thortveitite-type indium germanate, biaxial ε_∥ = +1.2%, (010) plane / HSE06@PBE / theoretical lowest direct bandgap 3.368 eV [measured: unstrained In2Ge2O7 (C2/m): band gap 4.43 eV]
Fe3RhN in Pm-3m, no. 221, biaxial ε_∥ = -0.8%, (111) plane / PBE / near-Fermi-level density of states (DOS, window half-width ≈ 0.2 eV) 1.189 states/eV per atom / spin polarisation of the electronic states near the Fermi level -5.12 % / largest local spin magnetic moment μ_spin 2.085 μ_B
KLaBi in I4/mmm, no. 139 / LAK / near-Fermi-level density of states (DOS, window half-width ≈ 0.2 eV) 0.461 states/eV per atom
ZrSn2SSe5, 2D sheet / PBEsol (remark: doubtful) / conduction band minimum below the vacuum level 5.65 eV
RuPdSi4 in R-3m, no. 166, biaxial ε_∥ = +0.5%, (0001) plane / PBE / average volume per atom 15.7 Å^3/atom
Sc3BBi in Pm-3m, no. 221 / PBEsol (remark: doubtful: differences from other cells or methods may come from unequal k-meshes, smearings or other settings) / isotropic shear modulus μ (Hill approximation) 66.97 GPa / VRH Young's modulus 158.9 GPa / elastic modulus C11 196.0 GPa / elastic modulus C12 28.83 GPa / elastic modulus C44 57.71 GPa / Voigt-Reuss-Hill Poisson ratio ν_VRH 0.187
lanthanum lutetium oxide in P3m1, no. 156, lattice fixed to that of YLuO3 / r²SCAN / theoretical lowest direct bandgap 4.697 eV [measured: unstrained LaLuO3 (perovskite, Pnma): optical gap 5.6 eV]
ordered AlSe0.5S0.5 in P-6m2, no. 187, lattice fixed to that of Ga2SeS / PBE+D3(BJ) / orientationally averaged effective hole mass (harmonic average) 0.460 m_0
aluminum vanadate in Cmmm, no. 65 / PW91 / average volume per atom 9.6 Å^3/atom
ScBiO3 in Cc, no. 9, biaxial ε_∥ = -2.4%, (100) plane / PET-MAD-S 1.6 (machine-learned potential) (remark: doubtful) / strain energy per atom 9.576 meV/atom / mean in-plane stress (negative in compression) -4.829 GPa
ordered GaP0.5As0.5 in P-4m2, no. 115, biaxial ε_∥ = +0.5%, (100) plane / PBEsol / c-axis lattice parameter 11.13 Å / density 4.739 g/cm^3 / average nearest-neighbor distance ⟨d_NN⟩ 2.399 Å / shortest As nearest-neighbour distance 2.434 Å / maximum first-shell As–neighbour separation r_max 2.441 Å / (100) out-of-plane strain -0.265 %
BaCo2SbBi in P4/nmm, no. 129 / PBE / lattice constant a 4.659 Å / c-axis lattice parameter 10.52 Å